Computed values

[r²SCAN] Ru substituting for Al at the Σ5 (310)[001] symmetric tilt grain boundary in CsCl-type RhAl, substituting on the most open Al site, one solute atom per 0.84 nm² (remark: not checked against measurements; a lower, rearranged form isn't counted): bulk-to-segregation-site energy difference for the solute, substitutional in bulk RhAl as reference (negative = exothermic segregation) = -1.19 eV